Within hybrid DFT (HSE06), a tin vacancy defect in cassiterite (SnO2) (charge -1, spin 1/2, about C1 symmetry, nucleus: O with 3 Sn at 2.05 to 2.09 Å, 2.57 Å from the atom with the most spin) (remark: the state is in doubt) is found to have a smallest-magnitude principal value of the ¹⁷O hyperfine tensor of -4.42 MHz, a principal component of A(¹⁷O) with the second-largest magnitude of -4.96 MHz, a ¹⁷O A-tensor eigenvalue of largest magnitude of -22.8 MHz and an A_iso^core(¹⁷O) of 4.59 MHz.